First-principles data

Formula; Symmetry; Case; Functional; Remark; Result; expt.
ZrPtSi; F-43m; (110) surface, 6.5 Å film; rSCAN; -; electron work function 4.02 eV; -
Zn2MgO3; C2/m; neutral O vacancy (V_O) (site 2 of 4), 24-atom cell, from the pure elements; DFT-PBEsol; -; defect formation enthalpy ΔHf 4.76 eV; -
β-lead(II) oxide; -; Al atom occupying a Pb lattice site (Al_Pb), 1 in 16; PET-OMat-S (machine-learned potential); doubtful: it includes the strain energy of another functional's geometry; substitution energy -2.33 eV; -
NbTaN2; Pmm2; neutral Ta vacancy (V_Ta), 32-atom cell, from the pure elements; revPBE; doubtful: it includes the strain energy of another functional's geometry; defect formation enthalpy ΔHf 3.31 eV; -
FeCo2; -; (001) film, about 8 Å thick ({0001} on the underlying hexagonal axes); DFT-r2SCAN; -; electron work function 5.03 eV; -
cubic rubidium selenide (110); -; 11.5 Å film; r²SCAN+D3(BJ)-ATM; -; ionization potential (IP) 3.44 eV; -
HfC; P63/mmc; (0001) surface, 7.0 Å film; DFT-PBE; -; γ_surf 1.63 J m-2; HfC (phase not stated): mean surface energy 1.825 J/m² (1773 K, multiphase equilibrium)
Ge2SiN4; Pm; S substituting for N (site 4 of 8), 1 in 16; DFT-PBEsol; -; "calculated max. energy gap near EF 2.225 eV; calculated highest occupied to lowest unoccupied eigenvalue gap 0.000 eV"; -